DFT results

Q: What does GGA-PBEsol give for rhombohedral ordered Cd0.5Zn0.5TiO3 in R3, no. 146 (-0.5% biaxial strain in the (0001) plane)?
A: The mean electron mass is 2.67 m_e.

Task: estimate the DFT-LDA result for GeSi6 in R3m.
Answer: mean electron mass 0.26 m_e

Task: estimate the AM05 result for rhombohedral Li2TaSbO6 in R3, no. 146.
Answer: mean electron mass 0.72 m_e

Q: What does GGA-PBEsol give for Sr2ScBiO6 in C2/c?
A: The mean electron mass is 0.54 m_e.

Task: estimate the GGA-PBE result for tetragonal ordered Hf0.5Ti0.5SiO4 in I-4m2, no. 119 (remark: doubtful).
Answer: mean electron mass 3.51 m_e

Task: estimate the PW91 result for LiAgH2O2 in Pma2 (at 6 GPa) (remark: doubtful).
Answer: mean electron mass 0.51 m_e

Q: What does LAK give for a sheet of MgAl2H8?
A: The mean electron mass is 0.54 m_e.

Q: What does PBE+D2 give for TiSiC2 in P3m1 (-0.75% biaxial strain in the (0001) plane)?
A: The mean electron mass is 0.33 m_e.

Task: estimate the PBE+D3(BJ) result for monoclinic ordered MoSe0.25S1.75 in Cm, no. 8 (+1.5% biaxial strain in the (001) plane) (remark: doubtful).
Answer: mean electron mass 0.63 m_e

Task: estimate the rSCAN result for In2Sn2O7 in C2/m (at 6 GPa).
Answer: mean electron mass 0.24 m_e

Task: estimate the GGA-PBE result for orthorhombic ordered Ge0.5Si0.5O2 in Cmmm, no. 65 (-1.6% uniaxial strain along [100]).
Answer: mean electron mass 0.35 m_e

Task: estimate the GGA-PBEsol result for monoclinic ordered Sn0.5GeSi1.5N4 in C2, no. 5.
Answer: mean electron mass 0.31 m_e